According to RPBE, Ga at the Al Σ11 (113) symmetric tilt GB with [1-10] tilt axis (fcc) (one solute atom per 0.93 nm²) (remark: only its sign in r2SCAN was checked against measurements) has a ΔW_sep per solute atom (Rice-Wang), solute at the most stable site of either fracture surface, negative for embrittlement of -0.35 eV. According to r²SCAN, lanthanum at the coincidence-lattice interface of copper (111) with the nitrogen-terminated (111) face of TiN (one solute atom per 0.66 nm², matched at 4:3 surface cells, rotated by 30°, TiN strained by -2.4% and -2.4%) (remark: this method missed its lab check; an idealized interface, with no sites tried inside the TiN; may depend strongly on the coverage; the two sides sheared, so it depends on the coverage) has a Δ(2γ_int) per solute atom in the Rice-Wang model, solute on the TiN fracture surface (negative = embrittling) of -5.50 eV and a ΔW_sep (solute on the TiN fracture surface) of -1.33 J/m².